Calculations on CuSiSO2 (space group Pmc2_1) with r2SCAN+D3(BJ) (remark: doubtful: the cell and its end members may not have kept one structure) yield an energy of mixing from CuSiO3 and CuSiS3 in the Pmma structure of 59.55 meV/atom.